Simulation summary

Q: What does r²SCAN+rVV10 give for the Pb_{Sb} defect (site 3 of 4) in triclinic S₃Sb₂ [P-1, no. 2] (1 in 16) (remark: doubtful: it includes the strain energy of another functional's geometry)?
A: The ΔE_sub is 1.02 eV.

Task: estimate the PBEsol result for Au substituting for Mg in MgO2 [Pa-3] (1 in 16).
Answer: ΔE_sub 7.64 eV

Task: estimate the r²SCAN+rVV10 result for the Ga_{B} defect in β-BH₄Na [P4₂/nmc, no. 137] (1 in 8) (remark: doubtful: it includes the strain energy of another functional's geometry).
Answer: ΔE_sub 1.84 eV

Q: What does HSE06 give for the W_{Fe} defect (site 2 of 2) in beta-FeSi₂ (1 in 8)?
A: The ΔE_sub is 1.29 eV.

Task: estimate the LDA result for the Ag_{Zn} defect (next to 1 Al, 8 Au and 5 Zn) in tetragonal AlAu₅Zn₄ [P4/mmm, no. 123] (1 in 16) (remark: doubtful: it includes the strain energy of another functional's geometry).
Answer: ΔE_sub 0.25 eV

Q: What does PBEsol give for the Sn_{Rh} defect in L12 Rh₃V (1 in 24)?
A: The ΔE_sub is 0.12 eV.

Task: estimate the PBEsol result for Sn substituting for Ni in hcp Ni [P63/mmc] (1 in 36).
Answer: ΔE_sub -0.24 eV

Q: What does PBEsol give for the Au_{Si} defect in cubic N₂Si [Pa-3, no. 205] (1 in 8)?
A: The ΔE_sub is 7.78 eV.